First-principles data

[r2SCAN+rVV10] Pbca ZnSb(010) with a Fm-3m NdSe(100) overlayer: shortest distance across the interface = 2.66 angstrom, dipole potential step across the interface = -1.29 eV